First-principles data

* silicon, defect pair of nickel in an interstitial position and a substitutional aluminum impurity, charge 0, spin 1/2, about Cs symmetry, nucleus: Si with 4 Si at 2.36 Å, 5.88 Å from the atom with the most spin, mean of 2 alike: r²SCAN on HSE06 geometries N↑ − N↓ in the atom's Voronoi cell 0.019 electrons
* 4H-silicon carbide (P6_3mc), defect pair of hydrogen in an interstitial position and a carbon monovacancy, 4H polytype, charge 0, spin 1/2, on the quasi-cubic site of C, about Cs symmetry, nucleus: C with 4 Si at 1.88 to 1.91 Å, 4.82 Å from the atom with the most spin: r²SCAN on HSE06 geometries N↑ − N↓ in the atom's Voronoi cell 0.041 electrons
* monoclinic hafnium oxide, iron-on-hafnium substitution, charge +1, spin 5/2, about C1 symmetry, nucleus: Fe with 6 O at 1.80 to 2.21 Å, part of the defect and with the most spin: HSE06 N↑ − N↓ in the atom's Voronoi cell 3.704 electrons, local s-channel spin population (PAW-sphere projection) 0.023 electrons, integrated p spin density inside the atomic PAW sphere 0.026 electrons, d-orbital spin population in the atom's PAW sphere 3.619 electrons
* β-silicon nitride, tantalum-on-silicon substitution, charge 0, spin 1/2, about Cs symmetry, nucleus: Si with 4 N at 1.69 to 1.77 Å, 2.97 Å from the atom with the most spin: DD-PBE0 on HSE06 geometries N↑ − N↓ in the atom's Voronoi cell 0.011 electrons